Simulation summary

When tetragonal ordered AlSb$_{0.5}$As$_{0.5}$ (P$\bar{4}$m2) is calculated with LAK, the alloy formation enthalpy from the F$\bar{4}$3m parent compounds AlAs and AlSb is 45.37 meV per atom.